Calculated properties

Task: estimate the r²SCAN + SOC result for holes in wurtzite gallium antimonide (remark: The undoped crystal's own electrons and holes change the coefficient by 10 μV/K or more up to 10¹⁹ per cm³ at 600 K and up to 10¹⁹ at 900 K, and the second set's often at heavier doping and lower temperature too. Those values, of which some even have their sign reversed, hang on the gap, and on giving electrons and holes the same relaxation time. r2SCAN usually makes a gap too narrow. HSE06 gives these bands a gap of 0.50 eV).
Answer: absolute Seebeck coefficient S(T = 900 K) at doping level N = 1e+18 cm⁻³ -139 uV/K, absolute Seebeck coefficient S(T = 900 K) at doping level N = 1e+19 cm⁻³ 84 uV/K and absolute Seebeck coefficient S(T = 900 K) at doping level N = 1e+20 cm⁻³ 160 uV/K

Q: What does r²SCAN + SOC give for holes in Ta2W2O11 (space group R-3m)?
A: The absolute Seebeck coefficient S(T = 900 K) at doping level N = 1e+18 cm⁻³ is 863 uV/K, the absolute Seebeck coefficient S(T = 900 K) at doping level N = 1e+19 cm⁻³ is 665 uV/K, the absolute Seebeck coefficient S(T = 900 K) at doping level N = 1e+20 cm⁻³ is 466 uV/K and the absolute Seebeck coefficient S(T = 900 K) at doping level N = 1e+21 cm⁻³ is 267 uV/K.

Q: What does r²SCAN + SOC give for electrons in the conduction band of Ag2CdSnSe2S2 (space group Fmm2) (remark: The undoped crystal's own electrons and holes change the coefficient by 10 μV/K or more up to 10¹⁸ per cm³ at 600 K and up to 10¹⁹ at 900 K, and the second set's often at heavier doping and lower temperature too. Those values hang on the gap, and on giving electrons and holes the same relaxation time. r2SCAN usually makes a gap too narrow. HSE06 gives these bands a gap of 0.91 eV)?
A: The absolute Seebeck coefficient S(T = 900 K) at doping level N = 1e+18 cm⁻³ is -144 uV/K, the absolute Seebeck coefficient S(T = 900 K) at doping level N = 1e+19 cm⁻³ is -160 uV/K and the absolute Seebeck coefficient S(T = 900 K) at doping level N = 1e+20 cm⁻³ is -74 uV/K.

Q: What does HSE06 + SOC give for electrons in the conduction band of potassium tetrafluoroargentate(III) (KAgF4) (space group I4/mcm) (remark: The electrons are so heavy that they may hop rather than move in bands, which the calculation assumes)?
A: The absolute Seebeck coefficient S(T = 900 K) at doping level N = 1e+18 cm⁻³ is -831 uV/K, the absolute Seebeck coefficient S(T = 900 K) at doping level N = 1e+19 cm⁻³ is -633 uV/K, the absolute Seebeck coefficient S(T = 900 K) at doping level N = 1e+20 cm⁻³ is -434 uV/K and the absolute Seebeck coefficient S(T = 900 K) at doping level N = 1e+21 cm⁻³ is -233 uV/K.